Formula	Space group	Case	Theory	Remark	Result
an isolated pair of neutral I and Hg atoms	-	lowest electronic state found, relative to the separate atoms	scalar-relativistic Hartree-Fock	not checked against measurements	interaction energy at a separation of 0.4 Å 9026.0 eV; interaction energy at a separation of 0.45 Å 6330.1 eV; interaction energy at a separation of 0.5 Å 4600.8 eV; interaction energy at a separation of 0.6 Å 2596.3 eV; interaction energy at a separation of 0.7 Å 1515.2 eV; interaction energy at a separation of 0.8 Å 919.5 eV
monoclinic HfO2	P21/c	interstitial Mg, in the lowest form on its migration path	HSE06 hybrid DFT	a rival form or path lies close; not checked against measurements	lowest principal elastic dipole moment at charge +2 and EF = Ev (positive sign: defect expands the lattice) -1.3 eV; P2 (principal elastic dipole components ordered P1 ≤ P2 ≤ P3, positive = expansive), q = +2, EF = E_VBM 10.5 eV; P_max(q = +2, EF = E_VBM), largest eigenvalue of the elastic dipole tensor (positive = expansion) 18.1 eV